First-principles data

- Fr₄CdP₂ (space group R3̄m): GGA-PBEsol (remark: doubtful: the gap is so narrow that the bands may be inverted) CBM effective mass 0.21 m₀
- Ti₃S₃Se₂Te (space group P3m1): rev-vdW-DF2+SOC density of states within about 0.2 eV of the Fermi energy 0.706 states/eV per atom
- Ga₇N₂P₅ (space group I4̄m2): PET-OMat-S (machine-learned potential) (remark: without LO-TO splitting) top zone-centre optical mode 488 cm-1
- BeAg2HfS4 (space group I-42m): DFT-LDA (remark: doubtful: it includes the strain energy of another functional's geometry) formation enthalpy -0.80 eV/atom
- Kr (space group Fm3̄m), at 4 GPa: HSE06+D3 theoretical band gap 9.02 eV; vs lab value: Kr (solid, Fm-3m) at ambient pressure: band gap = 11.7 eV (from Wannier series limit, n=2 and 3 lines, optical exciton series)
- TiV₃Pb₂Ge₂ (space group P3m1): DFT-LDA formation enthalpy 0.07 eV/atom
- Ba2IrRhBi2F2 (space group P-4m2): rev-vdW-DF2 density of states within about 0.2 eV of the Fermi energy 0.582 states/eV per atom
- Ag₅Se₂Cl (space group C2/m), biaxial ε_∥ = +2.4%, (001) plane: HSE mean atomic volume 23.1 Å3/atom
- Au2SiSe3 (space group Cmc21): HSE (remark: doubtful: it relaxed to a cell whose proportions differ from the given one's by over 8%) theoretical band gap 2.56 eV
- Zr2Pt2GaBi (space group I-42d), +1% biaxial strain in the (110) plane: PET-OMAD-S (machine-learned potential) strain energy 2.998 meV per atom, average in-plane stress (σ_xx + σ_yy)/2 (tensile > 0) 2.228 GPa
- MgAgInTe₃ (space group Cm): GGA-PBEsol formation enthalpy -0.40 eV/atom
- InB3N2As2 (space group Pmm2): HSE06+D3 mean atomic volume 15.5 Å3/atom